Calculated properties

At the HSE06+D3(BJ) level, a sheet of HfZrTi2Se8 (C2/m) (2 layers) shows a calculated smallest valence-to-conduction band gap at the same k-point of 0.511 eV. According to DFT (LDA), a (110)-oriented TiNb surface (Pm-3m) (4.6 Å thick layer) has a near-Fermi-level density of states (DOS, window half-width ≈ 0.2 eV) of 1.575 states/eV per atom. According to DD-PBE0, a neutral Zn vacancy in MgCdZnO3 (P-4m2) (48-atom cell) has a calculated gap between the highest occupied and lowest unoccupied levels of 1.926 eV, a total magnetic moment per cell of 2 μ_B and a largest on-site spin moment of 0.471 μ_B. According to HISS, FrAgSnCl2F4 (C2) has a speed of sound (shear waves, polycrystal) of 1.178 km/s and an elastic Debye temperature θD of 132.4 K.